Calculated properties

[DFT-LDA] CuBr-IV in P4/nmm: lowest zone-centre optic mode frequency (negative when imaginary) = 66.04 cm^-1
[DFT (PBE)] MgCd2STe2 in Imm2, #44, +1% (100) biaxial strain: lowest zone-centre optic mode frequency (negative when imaginary) = 34.62 cm^-1
[SevenNet-l3i5+D3(BJ) (machine-learned potential)] MgZnSi2O6 in Pmc21: lowest zone-centre optic mode frequency (negative when imaginary) = 138.4 cm^-1
[rigid-ion Morse (force field)] zirconium titanate in P-4m2, #115, at a pressure of 6 GPa: lowest zone-centre optic mode frequency (negative when imaginary) = -171.4 cm^-1
[SevenNet-0 (machine-learned potential)] TiTaAl2 in Pmmm, #47, at a pressure of 3 GPa: lowest zone-centre optic mode frequency (negative when imaginary) = 87.63 cm^-1
[PET-OMat-S (machine-learned potential)] InGaN2 in P3m1, #156, +1% (10-10) biaxial strain: lowest zone-centre optic mode frequency (negative when imaginary) = 109.2 cm^-1
[PET-OMat-S (machine-learned potential)] Sc2ZrAs2Se2 in Pmmm, #47: lowest zone-centre optic mode frequency (negative when imaginary) = 30.66 cm^-1
[PET-OMat-S (machine-learned potential)] HfTaNbVO8 in Cmm2, #35: lowest zone-centre optic mode frequency (negative when imaginary) = 71.24 cm^-1
[PET-OMat-S+D3(BJ) (machine-learned potential)] GaAl4P5 in R3m: lowest zone-centre optic mode frequency (negative when imaginary) = 63.80 cm^-1
[DFT (PBE)] Cd2AsCl in P3m1, #156, -3.6% equibiaxial strain in (0001), other strain components zero: lowest zone-centre optic mode frequency (negative when imaginary) = 24.08 cm^-1
[DFT (PBE)] SrPtAs in P63/mmc, -2.4% uniaxial strain along [1-100]: lowest zone-centre optic mode frequency (negative when imaginary) = 46.60 cm^-1
[MACE-MPA-0 (machine-learned potential)] AuAsO2 in R-3m, #166: lowest zone-centre optic mode frequency (negative when imaginary) = -161.6 cm^-1